First-principles data

## InGaZnO4 (space group P2/m), Tc on Ga's site, Ga and Zn ordered in rows, charge +2, spin 1, about Cs symmetry, nucleus: Zn with 4 O at 1.93 to 2.05 Å, 3.29 Å from the atom with the most spin, mean of 2 alike
r²SCAN on HSE06 geometries results
remark: the isotropic part lacks core polarization
isotropic ⁶⁷Zn hyperfine coupling a: 4.90 MHz
axial ⁶⁷Zn hyperfine coupling b (A∥ = a + 2b): 0.25 MHz